We ran PBE+D3(BJ) on CdI2-type Se$_{2}$Sn and found that its bulk modulus is 34 GPa. When rhombohedral C$_{5}$HfTi$_{3}$W (space group R3m, No. 160) ((0001) biaxial strain, ε = -0.5%) is calculated with r2SCAN, the average DOS within approximately ±0.2 eV of the Fermi level is 0.198 states/eV per atom. We ran LDA on tetragonal HgInS (space group P4/mmm, No. 123) and found that its cell volume per atom is 25.9 Å³ per atom. When Ge2Ga2Te5 (space group P-3m1) is calculated with r2SCAN (remark: doubtful: it includes the strain energy of another functional's geometry), the ΔE$_{f}$ is -0.13 eV atom⁻¹. We ran PBE on hexagonal LuNi$_{5}$ (space group P6/mmm, No. 191) (applied [0001]–[11$\bar{2}$0] shear of +2.25%) and found that its computed E$_{gap}$ is 0.00 eV. We ran PET-OMat-S (machine-learned potential) on hexagonal AuFeNdSi$_{3}$ (space group P$\bar{6}$m2, No. 187) and found that its ΔE$_{f}$ is -0.28 eV atom⁻¹. When WVO4 (space group Cmmm) (spins ferromagnetic) is calculated with PBE, the ΔE$_{f}$ is -2.15 eV atom⁻¹. We ran PBE on orthorhombic Ca$_{2}$O$_{6}$PbSn (space group Pmm2, No. 25) (remark: doubtful) and found that its conduction-band effective mass is 0.16 m_e. We ran HSE06 on trigonal Bi$_{3}$GeScTe$_{7}$ (space group P3m1, No. 156) and found that its computed min. direct gap is 1.178 eV. We ran PET-OMat-S (machine-learned potential) on rhombohedral CuSeSnTe (space group R3m, No. 160) and found that its elastic modulus C$_{44}$ is 21.69 GPa, its ν$_{VRH}$ is 0.359, its v$_{L}$ (polycrystal) is 3.467 km s⁻¹, its transverse elastic wave velocity in the polycrystal is 1.624 km s⁻¹ and its Θ$_{D}$ (elastic) is 189.9 K. We ran PET-OMat-S (machine-learned potential) on a nanosheet of Hf$_{3}$Se$_{8}$Ti (uniaxial ΔL/L$_{0}$ = +0.5% along the in-plane direction orthogonal to a shortest lattice vector) and found that its strain energy is 0.220 meV atom⁻¹ and its 2D uniaxial stress σ (positive in tension) is 0.328 N/m. We ran PET-OMAD-S (machine-learned potential) on rhombohedral CHf$_{3}$N$_{4}$Nb$_{2}$ (space group R$\bar{3}$m, No. 166) (applied [1$\bar{1}$00]–[0001] shear of +3.6%) and found that its strain energy is 8.698 meV atom⁻¹ and its stress in shear is 7.020 GPa. When orthorhombic Hg$_{4}$S$_{2}$SeTe (space group Pmmm, No. 47) is calculated with PBEsol, the ΔE$_{f}$ is -0.07 eV atom⁻¹. We ran GFN1-xTB (tight binding) on trigonal Ge$_{6}$Si$_{5}$Sn (space group P3m1, No. 156) (remark: without LO-TO splitting) and found that its maximum zone-center phonon frequency (no LO-TO splitting) is 348 1/cm. When a sheet of BiTaSe4 is calculated with LDA (VWN), the average DOS within approximately ±0.2 eV of the Fermi level is 0.307 states/eV per atom. When hexagonal SiSn (space group P6$_{3}$mc, No. 186) (under 2 GPa pressure) is calculated with r2SCAN, the cell volume per atom is 26.4 Å³ per atom.